Calculated properties

| Crystal | Theory | Remark | Energy of the segregated solute minus that at its most stable site in bulk Rh [eV] |
|---|---|---|---|
| copper grain boundary diffusion in fcc rhodium at the Σ9 (221)[1-10] symmetric tilt GB | PBEsol | the same calculation in r2SCAN missed its lab check | -0.14 |